compound, symmetry, theory, result, expt.
zinc silicon nitride (ZnSiN2), P3m1, PBE, C44 72.38 GPa, -
NaLiGaH2, I4mm, PET-OMat-S (machine-learned potential), C44 19.38 GPa, -
WSiC2, P63mc, PET-OMat-S (machine-learned potential), C44 69.50 GPa, -
Ba3Sr3Pb2O2, P-4m2, SevenNet-l3i5 (machine-learned potential), C44 16.71 GPa; Poisson's ratio (Hill) 0.302, -
Ti2CuAl, P4/mmm, PET-MAD-S 1.6 (machine-learned potential), C44 94.32 GPa; Poisson's ratio (Hill) 0.275, -
α-Al2O3, R-3c, PBE, C44 131.6 GPa; Poisson's ratio (Hill) 0.238; longitudinal wave velocity of the polycrystalline aggregate 10.51 km/s; transverse elastic wave velocity in the polycrystal 6.157 km/s; ΘD (elastic) 986.1 K, "C44 = 145 GPa (sapphire, single crystal), Poisson's ratio = 0.22 (ceramic, sintered), longitudinal speed of sound = 10.83 km/s (corundum, 298 K, isotropic average from elastic moduli), transverse speed of sound = 6.25 km/s (ceramic, AD995 alumina, density 3.88 g/cm3), Debye temperature = 1040 K (corundum, approximate value)"
RbC8, P6/mmm, MACE-MPA-0 (machine-learned potential), C44 3.91 GPa, -
MnNiZn2, P4/mmm, PET-OMat-S (machine-learned potential), C44 100.9 GPa, -
Fe4Ni, I4/m, MACE-MPA-0 (machine-learned potential), C44 119.8 GPa; Poisson's ratio (Hill) 0.318; longitudinal wave velocity of the polycrystalline aggregate 5.980 km/s; transverse elastic wave velocity in the polycrystal 3.088 km/s; ΘD (elastic) 452.5 K, -
Ag2HgSiTe4, I-42m, MACE-MPA-0 (machine-learned potential), C44 16.46 GPa; Poisson's ratio (Hill) 0.349; longitudinal wave velocity of the polycrystalline aggregate 2.912 km/s; transverse elastic wave velocity in the polycrystal 1.401 km/s; ΘD (elastic) 146.5 K, -
RuIr2NiAl4, R-3m, PET-OMat-S (machine-learned potential), C44 72.44 GPa, -
Ti2MnCo, P4/mmm, SevenNet-l3i5 (machine-learned potential), C44 53.39 GPa; Poisson's ratio (Hill) 0.382; longitudinal wave velocity of the polycrystalline aggregate 6.486 km/s; transverse elastic wave velocity in the polycrystal 2.834 km/s; ΘD (elastic) 403.5 K, -
Fe2Co3Al, P4/mmm, PET-OMat-S (machine-learned potential), C44 130.8 GPa, -
Al8AsP3Bi4, R3m, PET-MAD-S 1.6 (machine-learned potential), C44 27.80 GPa; maximum zone-centre vibrational frequency of the computational cell 401.1 1/cm; energy relative to the composition-weighted average of Al2AsBi and Al2PBi in their R3m forms 1.254 meV atom⁻¹, -
MgZn4SSe4, R3m, PET-OMat-S (machine-learned potential), C44 21.05 GPa, -
WGeSi, P4/nmm, PET-MAD-S 1.6 (machine-learned potential), C44 153.1 GPa, -